[HSE] PbSnSe2 in P-1, Bi substituting for Se (next to 2 Pb and 4 Sn), 1 in 12: calculated energy separation between the highest filled and lowest empty states = 0.000 eV
[optB86b-vdW] Bi2 Se1 Te2 in Cm, No. 8: energy relative to the composition-weighted average of Bi₂Te₃ and Bi₂Se₃ in their R3m forms = 10.09 meV/atom
[r²SCAN] In2Ga6AsP3Sb4 in Fmm2: electron effective mass m* = 0.04 mₑ
[r²SCAN] LaPdCuGa in R3m, (11-20) surface, 4.3 Å film: vacuum work function = 3.8 eV